Calculated properties

## interstitial hydrogen near the interface between amorphous La₂O₃ and the underlying amorphous HfO₂, 0.1 Å inside a-La₂O₃ from interface 1, coordinated by 1 O (q = +1) or by 1 Hf and 2 La (q = -1)
TASK results
remark: one site in one model; a metastable level in HSE06; the H stays a proton, with its electrons on the stack's own atoms; the same calculation in HSE06 missed its lab check
ε(+1/0) − E_VBM, a-La₂O₃: 3.76 eV
ε(0/-1) − E_VBM, a-La₂O₃: 1.58 eV

## interstitial hydrogen near the interface between amorphous La₂O₃ and the underlying amorphous SiO₂, 1.6 Å from interface 1 in a-La₂O₃, coordinated by 1 La and 1 O in the +1 charge state and by 3 La in the -1 charge state
HISS results
remark: one site in one model; a metastable level in HSE06; the H stays a proton, with its electrons on the stack's own atoms; not converged with the cell's size; its depth differs with its charge; the same calculation in HSE06 missed its lab check
ε(0/-1) − E_VBM, a-La₂O₃: 2.21 eV